amorphous HfO2 with 6.7 OH per nm², carrying the product of O-H* + Ru(PhEt)(Et-chd) → O-Ru(PhEt)(Et-chd·H)*, reaction Ru(PhEt)(Et-chd·H)* + H2 → Ru(Et-chd·H)(H2)* + PhEt (with further changes of bonds), 1.19 nm² cell by optB88-vdW//r2SCAN+rVV10 (remark: not checked against measurements; a lower path may exist; one patch of a glass that a learned potential made; the precursor's own reaction is doubtful; the saddle covers only part of the step) -> activation barrier (from the adsorbed state) 1.22 eV, transition-state energy (relative to the separated reactants) 1.03 eV
Si0.5Ge0.5(100)-(2×1), with one H on each dimer atom, reaction GeCl4 → GeCl3* + Cl*, 1.22 nm² cell by rev-vdW-DF2//r2SCAN+rVV10 (remark: r2SCAN+rVV10 missed its lab check on barriers; one random arrangement of the alloy; other bonds change too) -> activation barrier (from the adsorbed state) 1.37 eV, transition-state energy (relative to the separated reactants) 1.06 eV
pristine TiN(100), dicarbonyl(cyclopentadienyl)(ethyl)ruthenium adsorbed on a full inhibitor layer of acetylacetone (enol) (bound by Hacac → C5H7O2* + ½ H2; 3.4 per nm²), 1.78 nm² cell by rev-vdW-DF2//r2SCAN+rVV10 (remark: not checked against measurements; its electronic state is in doubt) -> molecular adsorption energy (negative if bound) -0.44 eV
disordered RuO2 layer on Ru(0001), with 3.8 OH per nm² (a model of ruthenium's native oxide), carrying the product of O-H* + MoO2Br2 → O-MoO2Br* + HBr, reaction MoO2Br* + H2 → MoHO2* + HBr, 1.57 nm² cell, gas at 10 Pa by transition-state theory on rev-vdW-DF2//r2SCAN+rVV10 (remark: not checked against measurements; its electronic state is in doubt; one patch of a glass that a learned potential made) -> log10 of the net rate per site in s⁻¹, ignoring competing reactions (150 °C) -13.2, log10 of the net rate per site in s⁻¹, ignoring competing reactions (250 °C) -10.3, log10 of the net rate per site in s⁻¹, ignoring competing reactions (350 °C) -8.2, log10 of the net rate per site in s⁻¹, ignoring competing reactions (450 °C) -6.8